DFT results

FeOBr (Pca21) was studied in r²SCAN+rVV10, where its maximum magnetic moment on an individual atom equals 3.53 Bohr magnetons, its μ0M equals 0.00 T and its ferromagnetic stabilization energy relative to the lowest competing magnetic order equals -294 meV per magnetic atom.